compound; space group; system; functional; result
CoHgC4N4Se3S; P1; on the lattice of CdHgC4N4Se3S; r²SCANh; computed bandgap energy 2.88 eV
H5NCl2; Imm2; at 2 GPa; DD-r²SCANH; computed minimum direct band gap 9.280 eV